When a slab model of the (110) surface of CaTe (thickness ~9 Å, Zn replacing the outermost Ca atoms) is calculated with vdW-DF-cx, the electron affinity (EA) is 5.4 eV.
We ran GGA-PBEsol on rhombohedral KLuF4 in R-3m, No. 166 (remark: without LO-TO splitting) and found that its highest optical phonon frequency at Γ is 466 cm⁻¹.